Formula & Space group & Theory & Calculated energy band gap [eV] \\
\hline
TlCeIn2I6 & R3 & HSE06 & 3.0 \\